Simulation summary

1. melt-quenched amorphous 73.4SiO₂-22.2B₂O₃-4.4Al₂O₃ (mol%): DFT (r2SCAN) (remark: a learned potential made the glass) static dielectric constant 3.96
2. melt-quenched amorphous Ge₃₈Ga₂₉Se₃₃: r2SCAN with HSE06's shift (remark: a learned potential made the glass) refractive index at 1550 nm 3.670